Relaxed structures from a DFT study of Al on Si's site next to interstitial H in SiO2 (P3221)

They can include metastable forms and reference structures, such as a clean host or a free molecule. Learned potentials proposed many of the starting structures, and made any amorphous part.

A periodic cell (AlHO96Si47, charge +1, net moment 1 μB), relaxed in HSE06:
145
Lattice="-12.4556 4.3147 0 -2.4911 -12.9442 0 7.4733 4.3147 10.9336" pbc="T T T"
Si -3.733 -6.321 0.002
Si -1.224 -1.982 0.058
O -4.793 -10.391 0.682
O -7.224 -6.134 0.696
O -2.27 -6.141 0.656
O -9.737 -1.788 0.72
O -4.751 -1.81 0.701
O -12.17 -6.128 0.775
O 0.157 -1.551 0.817
O -7.271 2.442 0.756
O -9.825 1.842 1.019
O -2.423 -11.456 1.119
O -9.683 -6.91 1.088
O -12.229 -2.529 1.098
O -7.242 -2.498 1.123
H 0.102 0.511 1.057
O -4.756 1.81 1.129
O -4.741 -6.814 1.163
O -2.273 -2.481 1.171
Si -6.18 -6.582 1.845
Si -1.203 -6.567 1.785
Si -3.725 -2.282 1.849
Si -8.662 -2.238 1.831
Si -11.187 2.109 1.821
Si -3.858 -10.907 1.864
Si -11.04 -6.652 1.875
Si -6.175 2.031 1.859
O -11.571 -8.001 2.54
O -6.655 -7.957 2.54
O -1.652 -7.935 2.519
O -4.21 -3.66 2.519
O -9.138 -3.611 2.536
O 0.749 -3.583 2.455
O -6.606 0.659 2.575
O -1.887 0.709 2.558
O -3.466 -9.753 2.874
O -10.973 -5.451 2.928
O -1.085 -5.398 2.891
O -6.1 -5.425 2.967
O -3.642 -1.162 3.013
O -8.535 -1.084 2.951
O 1.478 -1.102 2.976
O -6.055 3.209 2.953
Si -2.584 -8.622 3.634
Si -0.131 -4.313 3.602
Si -7.589 -8.65 3.66
Si -10.059 -4.308 3.65
Si -5.137 -4.332 3.658
Si -7.581 -0.005 3.675
Si -2.729 -0.05 3.722
Si -10.036 4.304 3.687
O -3.568 -7.556 4.32
O -11.051 -3.25 4.334
O 1.483 1.139 4.304
O -8.518 -7.539 4.368
O -6.048 -3.223 4.39
O -1.036 -3.222 4.361
O -8.502 1.132 4.352
O -3.651 1.021 4.481
O 0.845 -5.026 4.669
O -1.659 -0.7 4.731
O -1.674 -9.323 4.759
O -9.145 -5.022 4.761
O -4.187 -5.038 4.753
O -6.678 -0.704 4.807
O -9.123 3.642 4.823
O -4.163 3.582 4.764
Si -3.694 -6.401 5.446
Si 1.301 -6.375 5.423
Si -8.656 -6.38 5.481
Si -6.166 -2.06 5.502
Si -1.147 -2.046 5.459
Si -3.705 2.244 5.537
Si -8.629 2.261 5.497
Si 1.315 2.258 5.46
O -2.266 -6.141 6.137
O -9.714 -1.83 6.107
O 0.283 -1.767 6.145
O -7.238 -6.096 6.188
O -4.725 -1.783 6.173
O -7.209 2.54 6.194
O -2.243 2.49 6.165
O 2.73 2.523 6.175
O 0.241 1.749 6.545
O -4.754 -6.875 6.567
O 0.236 -6.8 6.555
O -7.218 -2.499 6.647
O -2.207 -2.475 6.589
O 2.757 -2.527 6.602
O -7.237 6.108 6.594
O -4.734 1.869 6.717
Si -6.163 -6.583 7.285
Si -1.193 -6.569 7.261
Si -8.675 -2.215 7.279
Si -3.641 -2.243 7.273
Si 1.326 -2.246 7.285
Si -1.169 2.022 7.276
Si 3.796 2.064 7.297
Si -6.187 2.115 7.367
O -4.094 -3.65 7.916
O -1.66 -7.931 7.983
O 3.312 -7.876 8.037
O 0.814 -3.619 7.955
O -1.662 0.664 7.989
O 3.308 0.714 8.022
O -4.18 5.022 8.011
O -6.687 0.76 8.072
O 3.845 -5.321 8.343
O -5.979 -5.422 8.401
O -1.077 -5.4 8.367
O -3.541 -1.124 8.434
O 1.452 -1.102 8.416
O -1.008 3.177 8.387
O 3.936 3.237 8.394
O -6.103 3.297 8.466
Si 2.346 -8.588 9.11
Si -4.96 -4.367 9.053
Si -0.136 -4.297 9.062
Si 4.729 -4.214 9.118
Si -2.601 -0.003 9.117
Si 2.353 0.028 9.129
Si -0.093 4.295 9.093
Si -5.101 4.353 9.153
O -1.064 -3.173 9.748
O 3.757 -3.083 9.733
O 1.382 -7.497 9.798
O -3.537 1.105 9.812
O 1.383 1.129 9.793
O -1.067 5.359 9.809
O -5.827 -3.268 9.874
O -5.958 5.491 9.909
O -4.005 -5.045 10.145
O 0.765 -4.981 10.216
O -4.155 3.627 10.233
O 0.844 3.644 10.229
O -1.686 -0.682 10.264
O -6.934 -0.58 10.331
O 3.259 -0.603 10.308
O 5.75 3.683 10.267
Si 1.241 -6.345 10.91
Si -1.159 -2.059 10.901
Al -6.249 -1.982 10.908
Si -3.676 2.26 10.93
Si 1.293 2.268 10.931
Si -1.178 6.523 10.911

A periodic cell (AlHO96Si47), relaxed in HSE06:
145
Lattice="-12.4556 4.3147 0 -2.4911 -12.9442 0 7.4733 4.3147 10.9336" pbc="T T T"
Si -8.652 -6.38 0.007
Si -1.198 -2.009 0.03
O -4.792 -10.407 0.697
O -7.198 -6.14 0.663
O -2.259 -6.133 0.663
O -9.711 -1.815 0.705
O -4.749 -1.798 0.698
O -7.276 2.499 0.715
O -12.171 -6.088 0.82
O 0.178 -1.601 0.798
H 0.116 0.516 0.948
O -9.797 1.811 1.034
O -2.386 -11.462 1.072
O -12.208 -2.495 1.11
O -7.226 -2.514 1.129
O -2.269 -2.496 1.132
O -4.776 1.807 1.11
O -9.661 -6.836 1.17
O -4.726 -6.835 1.153
Si -3.792 -10.924 1.829
Si -6.17 -6.584 1.821
Si -1.186 -6.558 1.789
Si -8.652 -2.262 1.834
Si -3.708 -2.277 1.831
Si -11.162 2.101 1.822
Si -6.199 2.06 1.826
Si -11.097 -6.58 1.87
O -6.653 -7.949 2.532
O -1.619 -7.916 2.533
O -4.186 -3.651 2.517
O -9.124 -3.625 2.547
O 0.775 -3.585 2.476
O -6.653 0.692 2.538
O -11.546 -7.973 2.57
O -1.828 0.701 2.552
O -3.418 -9.765 2.846
O -6.078 -5.419 2.935
O -1.082 -5.379 2.891
O -8.531 -1.095 2.943
O -6.059 3.221 2.935
O -10.939 -5.475 3.041
O -3.609 -1.148 2.983
O 1.492 -1.096 2.96
Si -7.602 -8.632 3.645
Si -2.552 -8.637 3.618
Si -5.117 -4.339 3.645
Si -0.126 -4.304 3.61
Si -10.035 -4.322 3.683
Si -7.583 -0.005 3.656
Si -2.701 -0.034 3.701
Si -10.016 4.315 3.673
O -3.548 -7.578 4.301
O 1.472 1.106 4.335
O -8.527 -7.521 4.352
O -11.001 -3.226 4.36
O -6.026 -3.233 4.38
O -1.037 -3.203 4.352
O -3.632 1.048 4.436
O -8.509 1.103 4.371
O -4.176 -5.063 4.736
O 0.828 -5.017 4.696
O -1.655 -9.333 4.757
O -9.079 -4.971 4.811
O -6.638 -0.706 4.754
O -1.678 -0.694 4.752
O -9.132 3.619 4.821
O -4.182 3.593 4.755
Si -3.68 -6.428 5.429
Si 1.313 -6.36 5.445
Si -8.638 -6.369 5.477
Si -6.159 -2.06 5.482
Si -1.167 -2.046 5.467
Si -8.649 2.244 5.503
Si 1.315 2.245 5.466
Si -3.713 2.252 5.513
O -2.256 -6.157 6.128
O -9.723 -1.772 6.149
O -7.206 -6.144 6.168
O -4.73 -1.789 6.175
O 0.257 -1.761 6.164
O -7.235 2.519 6.216
O -2.261 2.501 6.164
O 2.724 2.506 6.195
O -4.733 -6.931 6.539
O 0.243 -6.803 6.569
O -7.237 -2.488 6.601
O -2.228 -2.505 6.584
O 2.725 -2.545 6.599
O 0.226 1.77 6.555
O -7.226 6.115 6.587
O -4.75 1.846 6.675
Si -6.138 -6.636 7.268
Si -1.19 -6.575 7.265
Si -3.661 -2.278 7.283
Si -8.667 -2.211 7.29
Si 1.307 -2.243 7.295
Si -1.188 2.038 7.28
Si 3.809 2.055 7.298
Si -6.19 2.078 7.362
O -4.118 -3.681 7.916
O -1.652 -7.94 7.986
O 3.3 -7.89 8.004
O 0.778 -3.597 7.984
O -1.678 0.678 7.99
O 3.339 0.7 8.03
O -4.169 4.956 7.969
O -6.669 0.715 8.058
O -5.965 -5.502 8.387
O -1.086 -5.406 8.372
O 3.873 -5.351 8.383
O -3.535 -1.141 8.426
O 1.456 -1.088 8.411
O -1.031 3.199 8.389
O 3.943 3.224 8.402
O -6.086 3.248 8.473
Si 2.366 -8.601 9.102
Si -5.075 -4.33 9.05
Si -0.158 -4.302 9.089
Si -2.602 -0.022 9.117
Si 2.368 0.027 9.131
Si -5.08 4.318 9.133
Si -0.11 4.316 9.096
Si -7.679 0.065 9.15
O -6.032 -3.241 9.683
O 3.799 -3.091 9.725
O 1.405 -7.521 9.811
O -1.097 -3.215 9.81
O -3.54 1.083 9.817
O 1.407 1.142 9.785
O -1.061 5.418 9.783
O -5.939 5.463 9.88
O -4.127 -4.992 10.188
O 0.779 -5.001 10.205
O -1.659 -0.696 10.239
O -4.122 3.614 10.217
O 0.81 3.645 10.241
O 5.782 3.659 10.243
O 3.261 -0.618 10.311
O -6.884 -0.575 10.365
Si 1.253 -6.359 10.913
Al -6.113 -2.005 10.854
Si 3.76 -2.022 10.93
Si -3.658 2.246 10.927
Si 1.293 2.273 10.93
Si -1.204 6.58 10.892

A periodic cell (AlHO96Si47, charge +1, net moment 1 μB), relaxed in DD-r2SCAN (41.7% exact exchange):
145
Lattice="-12.2604 4.2471 0 -2.4521 -12.7414 0 7.3562 4.2471 10.7833" pbc="T T T"
Si -3.658 -6.197 0.001
Si -1.181 -1.937 0.038
O -4.661 -10.244 0.638
O -2.194 -6.03 0.625
O -4.63 -1.763 0.649
O -7.075 -6.03 0.666
O -11.921 -5.947 0.747
O -9.526 -1.768 0.668
O -7.106 2.443 0.677
O -12.046 2.7 0.76
H 0.171 0.492 1.033
O -2.314 -11.283 1.12
O -9.513 -6.787 1.089
O -11.986 -2.482 1.115
O -7.072 -2.47 1.141
O -9.601 1.79 1.068
O -4.637 1.788 1.141
O -4.626 -6.715 1.169
O -2.192 -2.449 1.164
Si -3.763 -10.765 1.829
Si -6.065 -6.498 1.822
Si -1.165 -6.484 1.761
Si -3.647 -2.261 1.808
Si -8.502 -2.231 1.804
Si -10.99 2.04 1.797
Si -6.074 1.993 1.81
Si -10.82 -6.556 1.92
O -1.617 -7.865 2.439
O -4.156 -3.633 2.442
O 0.719 -3.573 2.395
O -11.446 -7.888 2.473
O -6.568 -7.87 2.473
O -9.005 -3.601 2.466
O -6.548 0.626 2.476
O -1.837 0.643 2.482
O -3.422 -9.641 2.873
O -1.087 -5.36 2.9
O -8.417 -1.114 2.948
O -5.993 3.131 2.934
O -10.822 -5.379 2.962
O -6.011 -5.375 2.959
O -3.593 -1.173 2.988
O 1.422 -1.124 2.968
Si -7.508 -8.504 3.605
Si -2.549 -8.487 3.575
Si -5.067 -4.257 3.605
Si -9.905 -4.217 3.627
Si -0.161 -4.24 3.563
Si -7.482 -0.002 3.615
Si -9.921 4.232 3.646
Si -2.701 -0.04 3.66
O -8.437 -7.362 4.237
O -3.509 -7.385 4.201
O 1.421 1.147 4.23
O -10.87 -3.125 4.257
O -5.966 -3.129 4.289
O -1.059 -3.116 4.255
O -8.393 1.144 4.261
O -3.609 1.076 4.342
O -1.653 -9.135 4.727
O -4.127 -4.913 4.721
O 0.797 -4.883 4.671
O -1.673 -0.639 4.723
O -4.149 3.584 4.749
O -9.001 -4.881 4.757
O -6.563 -0.64 4.755
O -8.992 3.622 4.778
Si -8.497 -6.257 5.401
Si -3.605 -6.277 5.36
Si 1.303 -6.224 5.376
Si -6.047 -1.997 5.42
Si -1.127 -1.988 5.389
Si -8.48 2.245 5.419
Si -3.642 2.238 5.449
Si 1.307 2.248 5.396
O -7.055 -6.038 6.038
O -2.167 -6.04 6.011
O -9.518 -1.745 6.025
O 0.318 -1.734 6.024
O -2.173 2.463 6.037
O -4.602 -1.756 6.063
O -7.049 2.5 6.073
O 2.742 2.477 6.053
O -4.611 -6.799 6.488
O 0.289 -6.697 6.519
O 2.754 -2.48 6.545
O -2.126 -2.448 6.545
O 0.278 1.744 6.506
O -7.066 6.008 6.536
O -7.068 -2.446 6.569
O -4.617 1.812 6.641
Si -6.032 -6.534 7.166
Si -1.157 -6.491 7.166
Si -3.574 -2.255 7.184
Si -8.518 -2.198 7.193
Si 1.312 -2.227 7.184
Si -1.153 1.986 7.177
Si 3.76 2 7.196
Si -6.073 2.044 7.258
O -1.656 -7.854 7.833
O -4.044 -3.662 7.772
O 0.778 -3.598 7.808
O -1.67 0.622 7.835
O -4.124 4.865 7.835
O 3.231 -7.805 7.864
O 3.244 0.647 7.867
O -6.605 0.691 7.912
O -5.9 -5.42 8.304
O -1.083 -5.359 8.298
O 3.79 -5.311 8.322
O 1.394 -1.116 8.336
O -1.043 3.104 8.313
O 3.856 3.132 8.323
O -3.504 -1.165 8.365
O -6.017 3.183 8.384
Si -4.968 -4.28 8.92
Si -0.153 -4.234 8.94
Si 2.293 -8.461 8.978
Si 4.649 -4.147 9.012
Si -2.587 -0.006 8.983
Si 2.293 0.029 8.999
Si -0.133 4.243 8.967
Si -5.032 4.274 9.01
O 1.345 -7.35 9.625
O -5.853 -3.145 9.573
O -1.064 -3.092 9.591
O 3.691 -2.993 9.568
O -3.51 1.118 9.643
O 1.351 1.163 9.613
O -1.077 5.357 9.616
O -5.88 5.44 9.706
O -4.049 -4.886 10.086
O 0.752 -4.864 10.104
O -1.671 -0.628 10.147
O -4.095 3.614 10.124
O 0.783 3.634 10.13
O 3.184 -0.556 10.196
O 5.658 3.666 10.151
O -6.805 -0.482 10.256
Al -6.175 -1.954 10.676
Si -1.124 -1.998 10.745
Si 1.244 -6.229 10.756
Si -3.596 2.248 10.775
Si 1.287 2.263 10.775
Si -1.162 6.475 10.752

A periodic cell (AlHO96Si47), relaxed in DD-r2SCAN (41.7% exact exchange):
145
Lattice="-12.2604 4.2471 0 -2.4521 -12.7414 0 7.3562 4.2471 10.7833" pbc="T T T"
Si -8.504 -6.255 0.012
Si -6.072 -1.984 0
Si -1.168 -1.954 0.028
O -7.042 -6.036 0.623
O -2.183 -6.025 0.622
O -4.668 -10.245 0.655
O -9.513 -1.779 0.659
O -4.631 -1.759 0.657
O -7.109 2.476 0.663
O -11.918 -5.975 0.759
O -12.035 2.666 0.751
H 0.184 0.508 0.946
O -2.292 -11.278 1.087
O -11.974 -2.449 1.132
O -9.586 1.782 1.073
O -4.653 1.781 1.136
O -9.459 -6.735 1.196
O -4.61 -6.729 1.169
O -7.068 -2.477 1.151
O -2.19 -2.459 1.151
Si -3.713 -10.774 1.802
Si -10.909 -6.495 1.842
Si -6.061 -6.501 1.798
Si -1.158 -6.473 1.766
Si -3.637 -2.259 1.806
Si -8.506 -2.249 1.809
Si -10.973 2.045 1.804
Si -6.089 2.012 1.8
O -4.143 -3.628 2.448
O 0.742 -3.569 2.412
O -11.405 -7.883 2.486
O -6.572 -7.863 2.463
O -1.617 -7.834 2.46
O -9.009 -3.61 2.473
O -6.581 0.644 2.459
O -1.805 0.642 2.475
O -3.395 -9.65 2.86
O -6.004 -5.373 2.933
O -1.093 -5.334 2.894
O -8.423 -1.12 2.943
O -5.99 3.133 2.937
O -10.794 -5.43 3.038
O -3.572 -1.165 2.977
O 1.435 -1.115 2.964
Si -7.51 -8.492 3.599
Si -2.538 -8.497 3.574
Si -9.907 -4.253 3.633
Si -5.063 -4.266 3.597
Si -0.154 -4.234 3.566
Si -7.493 -0.001 3.604
Si -2.679 -0.029 3.646
Si -9.89 4.252 3.623
O -3.514 -7.411 4.213
O 1.424 1.134 4.243
O -8.421 -7.359 4.258
O -10.857 -3.134 4.263
O -5.96 -3.138 4.282
O -1.051 -3.107 4.254
O -8.405 1.129 4.272
O -3.594 1.085 4.323
O -1.648 -9.139 4.734
O -4.129 -4.934 4.712
O 0.788 -4.893 4.678
O -6.553 -0.644 4.726
O -1.679 -0.636 4.732
O -4.14 3.587 4.735
O -8.961 -4.849 4.78
O -9.005 3.612 4.786
Si -3.605 -6.295 5.36
Si -8.488 -6.241 5.403
Si 1.304 -6.237 5.374
Si -6.051 -1.999 5.407
Si -1.139 -1.988 5.395
Si -8.5 2.238 5.424
Si -3.643 2.241 5.436
Si 1.31 2.239 5.396
O -7.041 -6.04 6.042
O -2.168 -6.048 6.011
O -9.524 -1.74 6.03
O 0.297 -1.731 6.045
O -2.182 2.462 6.046
O -4.609 -1.757 6.055
O -7.071 2.485 6.087
O 2.734 2.473 6.076
O -4.605 -6.811 6.495
O 0.288 -6.7 6.523
O -2.148 -2.468 6.535
O 2.73 -2.495 6.545
O -7.079 -2.443 6.547
O 0.271 1.748 6.509
O -7.059 6.024 6.541
O -4.631 1.804 6.612
Si -6.028 -6.546 7.17
Si -1.156 -6.491 7.17
Si -3.592 -2.261 7.187
Si -8.519 -2.197 7.193
Si 1.298 -2.225 7.197
Si -1.158 1.988 7.185
Si 3.766 2.003 7.203
Si -6.079 2.022 7.255
O -1.65 -7.854 7.842
O -4.077 -3.658 7.779
O 0.75 -3.578 7.841
O -4.124 4.845 7.822
O 3.227 -7.809 7.857
O -1.67 0.629 7.852
O 3.266 0.647 7.883
O -6.595 0.665 7.906
O -5.906 -5.445 8.312
O -1.089 -5.358 8.3
O 3.781 -5.308 8.313
O -3.505 -1.156 8.347
O 1.401 -1.102 8.333
O -1.047 3.118 8.314
O 3.858 3.133 8.334
O -6.007 3.158 8.384
Si -5.03 -4.254 8.929
Si 2.304 -8.464 8.981
Si -0.177 -4.23 8.968
Si -2.588 -0.018 8.997
Si 2.305 0.028 9.006
Si -7.587 0.067 9.026
Si -5.026 4.256 9.003
Si -0.137 4.253 8.974
O -5.971 -3.142 9.513
O 1.357 -7.359 9.639
O -1.102 -3.119 9.641
O 3.718 -3.006 9.565
O -3.512 1.112 9.646
O 1.366 1.167 9.619
O -1.069 5.381 9.614
O -5.88 5.419 9.696
O -4.101 -4.867 10.092
O 0.747 -4.875 10.109
O -1.66 -0.641 10.143
O -4.079 3.608 10.114
O 0.771 3.631 10.138
O 5.672 3.649 10.144
O 3.189 -0.57 10.2
O -6.788 -0.516 10.252
Al -6 -1.936 10.7
Si -1.172 6.507 10.748
Si 1.248 -6.234 10.767
Si 3.713 -1.967 10.782
Si -3.59 2.241 10.778

A periodic cell (AlHO96Si47, charge +1, net moment 1 μB), relaxed in HSEsol:
145
Lattice="-12.3311 4.2716 0 -2.4662 -12.8149 0 7.3987 4.2716 10.8366" pbc="T T T"
Si -3.687 -6.24 -0.001
Si -1.201 -1.925 0.061
O -4.706 -10.286 0.639
O -2.211 -6.071 0.614
O -12.021 -6.061 0.745
O -7.112 -6.071 0.654
O -9.592 -1.765 0.678
O -4.661 -1.773 0.662
O -7.155 2.425 0.714
O 0.189 -1.485 0.797
H 0.132 0.456 1.026
O -9.694 1.821 1.035
O -2.369 -11.376 1.114
O -9.548 -6.848 1.104
O -12.066 -2.499 1.115
O -7.122 -2.476 1.148
O -4.654 -6.753 1.181
O -2.211 -2.449 1.192
O -4.666 1.787 1.15
Si -3.807 -10.83 1.832
Si -6.108 -6.535 1.825
Si -1.181 -6.518 1.764
Si -3.679 -2.27 1.832
Si -8.56 -2.236 1.814
Si -6.101 1.991 1.842
Si -11.067 2.081 1.807
Si -10.926 -6.608 1.852
O 0.708 -3.575 2.379
O -11.47 -7.964 2.483
O -6.602 -7.915 2.485
O -1.645 -7.896 2.456
O -4.184 -3.658 2.456
O -9.058 -3.617 2.474
O -6.558 0.612 2.515
O -1.892 0.655 2.491
O -3.441 -9.701 2.876
O -10.887 -5.432 2.932
O -1.103 -5.376 2.896
O -6.062 -5.402 2.966
O -3.633 -1.186 3.025
O -8.474 -1.109 2.961
O 1.45 -1.135 3.003
O -6.015 3.14 2.963
Si -7.533 -8.562 3.629
Si -2.572 -8.543 3.593
Si -9.979 -4.266 3.612
Si -5.103 -4.289 3.619
Si -0.154 -4.264 3.559
Si -7.525 -0.007 3.643
Si -2.726 -0.047 3.688
Si -9.945 4.258 3.66
O -3.552 -7.457 4.243
O 1.454 1.155 4.235
O -8.461 -7.429 4.291
O -10.962 -3.181 4.254
O -6.007 -3.161 4.318
O -1.05 -3.149 4.282
O -8.436 1.154 4.283
O -3.643 1.051 4.404
O 0.828 -4.93 4.646
O -1.663 -9.195 4.743
O -4.152 -4.954 4.731
O -1.658 -0.647 4.724
O -9.072 -4.933 4.752
O -6.621 -0.659 4.797
O -9.029 3.648 4.817
O -4.138 3.592 4.764
Si -8.555 -6.296 5.43
Si -3.638 -6.322 5.387
Si 1.306 -6.285 5.364
Si -1.119 -2.001 5.406
Si 1.321 2.253 5.41
Si -6.088 -2.022 5.452
Si -3.657 2.243 5.491
Si -8.523 2.257 5.451
O -2.193 -6.078 6.038
O -9.569 -1.799 6.008
O -7.117 -6.027 6.089
O -4.632 -1.758 6.083
O 0.328 -1.74 6.052
O -7.087 2.514 6.112
O -2.178 2.467 6.073
O 2.754 2.503 6.084
O -4.657 -6.809 6.535
O 0.285 -6.727 6.524
O 0.287 1.731 6.52
O -7.103 -2.476 6.619
O -2.135 -2.451 6.562
O 2.775 -2.502 6.578
O -7.113 6.046 6.575
O -4.639 1.847 6.698
Si -6.083 -6.53 7.212
Si -1.162 -6.519 7.189
Si -8.576 -2.205 7.207
Si -3.585 -2.235 7.204
Si 1.327 -2.236 7.219
Si -1.142 1.987 7.209
Si 3.775 2.025 7.233
Si -6.107 2.079 7.31
O -4.054 -3.651 7.802
O 0.794 -3.614 7.85
O -1.647 -7.889 7.874
O 3.259 -7.831 7.922
O -1.653 0.623 7.887
O 3.266 0.667 7.917
O -4.15 4.943 7.902
O -6.626 0.72 7.983
O -1.088 -5.375 8.318
O 3.784 -5.297 8.297
O -1.02 3.121 8.341
O -5.935 -5.393 8.352
O -3.522 -1.143 8.387
O 1.409 -1.114 8.37
O -6.06 3.244 8.424
O 3.873 3.172 8.357
Si 2.298 -8.495 9.024
Si -4.922 -4.316 8.963
Si -0.155 -4.25 8.978
Si 4.66 -4.17 9.042
Si -2.591 -0.001 9.034
Si 2.311 0.031 9.046
Si -0.109 4.259 9.006
Si -5.061 4.32 9.071
O -1.08 -3.106 9.623
O 3.694 -3.019 9.616
O 1.337 -7.383 9.668
O -5.781 -3.183 9.733
O -3.523 1.128 9.69
O 1.354 1.159 9.672
O -1.076 5.354 9.675
O -5.901 5.485 9.795
O -3.981 -4.942 10.091
O 0.737 -4.889 10.158
O -1.683 -0.637 10.206
O 3.209 -0.561 10.245
O -4.114 3.636 10.171
O 0.815 3.651 10.172
O 5.676 3.699 10.207
O -6.891 -0.538 10.282
Si 1.236 -6.261 10.81
Si -1.139 -2.021 10.801
Al -6.183 -1.94 10.822
Si -3.623 2.26 10.829
Si 1.294 2.27 10.833
Si -1.154 6.483 10.809

A periodic cell (AlHO96Si47), relaxed in HSEsol:
145
Lattice="-12.3311 4.2716 0 -2.4662 -12.8149 0 7.3987 4.2716 10.8366" pbc="T T T"
Si -8.559 -6.296 0.009
Si -3.668 -6.256 -0.001
Si -6.108 -1.997 0.001
Si -1.177 -1.951 0.037
O -7.091 -6.074 0.626
O -2.202 -6.061 0.629
O -4.706 -10.301 0.658
O -9.57 -1.788 0.667
O -4.663 -1.762 0.665
O -7.168 2.493 0.678
O -12.011 -6.023 0.776
O -12.122 2.736 0.779
H 0.155 0.467 0.943
O -2.326 -11.376 1.079
O -12.047 -2.461 1.135
O -9.667 1.793 1.053
O -4.692 1.789 1.133
O -9.526 -6.775 1.195
O -4.644 -6.771 1.174
O -7.111 -2.49 1.157
O -2.208 -2.466 1.157
Si -3.741 -10.843 1.804
Si -6.101 -6.536 1.806
Si -1.166 -6.506 1.774
Si -8.555 -2.257 1.821
Si -3.662 -2.267 1.818
Si -6.131 2.027 1.81
Si -11.045 2.074 1.812
Si -10.978 -6.533 1.852
O 0.732 -3.576 2.407
O -11.453 -7.931 2.513
O -6.604 -7.905 2.481
O -1.613 -7.877 2.476
O -9.05 -3.627 2.491
O -4.16 -3.65 2.458
O -6.612 0.65 2.476
O -1.832 0.65 2.491
O -3.398 -9.709 2.856
O -6.044 -5.394 2.94
O -1.103 -5.357 2.903
O -6.024 3.156 2.949
O -10.857 -5.453 3.046
O -3.601 -1.172 2.999
O -8.474 -1.117 2.956
O 1.462 -1.126 2.991
Si -2.543 -8.553 3.585
Si -7.549 -8.544 3.618
Si -9.959 -4.279 3.649
Si -5.086 -4.294 3.61
Si -0.152 -4.255 3.575
Si -7.53 -0.001 3.625
Si -2.699 -0.032 3.672
Si -9.93 4.273 3.651
O -3.535 -7.472 4.229
O -8.47 -7.412 4.285
O -10.918 -3.16 4.285
O -5.987 -3.165 4.307
O -1.055 -3.133 4.282
O -8.447 1.131 4.301
O 1.437 1.128 4.271
O -3.624 1.075 4.365
O -4.147 -4.976 4.722
O 0.81 -4.921 4.678
O -6.583 -0.654 4.745
O -1.679 -0.643 4.749
O -1.651 -9.201 4.751
O -9.009 -4.883 4.8
O -9.041 3.632 4.821
O -4.158 3.6 4.755
Si -8.54 -6.283 5.43
Si -3.629 -6.345 5.378
Si 1.313 -6.271 5.392
Si -6.084 -2.017 5.432
Si -1.145 -2.002 5.422
Si 1.317 2.244 5.422
Si -8.546 2.244 5.46
Si -3.667 2.25 5.471
O -2.189 -6.088 6.038
O -7.087 -6.072 6.073
O -4.64 -1.761 6.088
O -9.581 -1.743 6.055
O 0.296 -1.735 6.077
O -7.115 2.494 6.136
O -2.197 2.48 6.077
O 2.745 2.49 6.109
O -4.64 -6.864 6.514
O 0.285 -6.728 6.543
O 0.269 1.753 6.538
O -7.124 -2.464 6.573
O -2.162 -2.481 6.564
O 2.74 -2.517 6.577
O -7.104 6.055 6.572
O -4.657 1.825 6.661
Si -6.063 -6.582 7.2
Si -1.164 -6.522 7.2
Si -3.612 -2.268 7.221
Si -8.569 -2.201 7.223
Si 1.304 -2.232 7.233
Si -1.164 2.005 7.219
Si 3.786 2.02 7.239
Si -6.112 2.042 7.309
O -4.091 -3.676 7.813
O -1.644 -7.895 7.883
O 3.249 -7.842 7.896
O 0.756 -3.592 7.882
O -1.674 0.64 7.896
O 3.293 0.658 7.93
O -4.144 4.876 7.861
O -6.609 0.676 7.976
O -5.93 -5.475 8.345
O -1.099 -5.379 8.331
O 3.808 -5.323 8.338
O -1.048 3.146 8.347
O -3.523 -1.156 8.385
O 1.411 -1.1 8.37
O -6.047 3.196 8.435
O 3.879 3.162 8.368
Si 2.318 -8.505 9.021
Si -5.05 -4.278 8.966
Si -0.178 -4.252 9.009
Si -2.598 -0.017 9.041
Si -0.127 4.28 9.015
Si 2.324 0.03 9.053
Si -7.624 0.064 9.079
Si -5.044 4.287 9.054
O -6.007 -3.169 9.552
O 3.737 -3.031 9.616
O 1.358 -7.402 9.684
O -1.115 -3.143 9.688
O -3.532 1.11 9.7
O 1.374 1.168 9.673
O -1.069 5.409 9.66
O -5.888 5.458 9.767
O -4.112 -4.893 10.132
O 0.751 -4.903 10.153
O -1.662 -0.647 10.188
O -4.086 3.626 10.159
O 0.783 3.65 10.184
O 5.704 3.677 10.188
O 3.213 -0.578 10.25
O -6.842 -0.541 10.316
Si 1.247 -6.272 10.817
Al -6.052 -1.972 10.757
Si -3.609 2.25 10.832
Si -1.186 6.543 10.795
